Hf3W3Ge2Si in P-62m by LDA (remark: doubtful: it includes the strain energy of another functional's geometry) -> E$_{f}$ -0.48 eV atom⁻¹
β-hafnium molybdate, +3% uniaxial strain along [100] by HSE06 -> min. optical phonon freq. at Γ (imag. as negative) 62.80 cm⁻¹